Computed values

monoclinic ordered AuGaTe1.5Se0.5 (C2) by DFT (PBEsol) → average volume per atom 28.1 A^3/atom